{"formula": "monoclinic In7AsSb6", "sg": "Cm, no. 8", "case": "Pb_In (site 7 of 7), 1 in 21", "xc": "DFT-r2SCAN", "substitutional energy [eV]": 1.1}
{"formula": "monoclinic BiIr2SbSe2", "sg": "P2_1, no. 4", "xc": "PET-MAD-S 1.6 (machine-learned potential)", "formation enthalpy [eV/atom]": -0.4}
{"formula": "PtAgF6", "sg": "R-3", "case": "neutral Pt vacancy, 32-atom cell, from the pure elements", "xc": "PET-OMAD-S (machine-learned potential)", "E_form [eV]": 5.8}
{"formula": "SrSc4Zn5", "sg": "P4/mmm", "case": "(101) surface, 10.0 Å film", "xc": "DFT-r2SCAN", "theoretical band gap [eV]": 0.0}
{"formula": "tetragonal TaHf2Ge2", "sg": "P4/mbm, no. 127", "case": "neutral V_Ta, 30-atom cell, from the pure elements", "xc": "DFT (LDA)", "remark": "doubtful: it includes the strain energy of another functional's geometry", "E_form [eV]": 2.7}
{"formula": "NaLiCa2In2F12", "sg": "P3", "xc": "TM", "theoretical band gap [eV]": 4.6}
{"formula": "rhombohedral PdRh2Ru", "sg": "R-3m, no. 166", "case": "(11-20) facet, 9.4 Å film", "xc": "DFT-r2SCAN", "E_surf [J/m^2]": 2.5}
{"formula": "monoclinic Y4N2STe2", "sg": "C2/m, no. 12", "xc": "PET-MAD-S 1.6 (machine-learned potential)", "shear modulus (VRH average) [GPa]": 35.14, "Young's modulus E in the Hill approximation [GPa]": 88.61, "Poisson's ratio (Voigt–Reuss–Hill average)": 0.261, "speed of sound (longitudinal, polycrystalline) [km s⁻¹]": 4.611, "shear sound speed (polycrystalline) [km s⁻¹]": 2.623, "Θ_D (elastic) [K]": 300.0}
{"formula": "rhombohedral Sn4AgRh2", "sg": "R-3m, no. 166", "case": "(10-11) facet, 3.6 Å film", "xc": "r²SCAN+D3(BJ)", "electronic density of states near the Fermi level (within about 0.2 eV) [states/eV per atom]": 0.690}
{"formula": "triclinic Ga2Cu3Au6", "sg": "P-1, no. 2", "xc": "DFT-PBEsol", "lattice constant a [Å]": 4.873, "b [Å]": 6.103, "c [Å]": 6.422, "ρ_calc [g/cm3]": 14.92, "mean nearest-neighbour (NN) spacing [Å]": 2.606, "shortest interatomic distance [Å]": 2.586}
{"formula": "hexagonal Li3As (lithium arsenide)", "sg": "P6_3/mmc, no. 194", "case": "(0001) facet, 7.8 Å film", "xc": "PBEsol+D3(BJ)", "theoretical direct gap E_g,dir [eV]": 1.494}
{"formula": "orthorhombic SnAg2SiTe4", "sg": "Fmm2, no. 42", "case": "neutral V_Ag, 32-atom cell, from the pure elements", "xc": "DFT-HSE06", "remark": "doubtful: it includes the strain energy of another functional's geometry", "E_form [eV]": 0.6}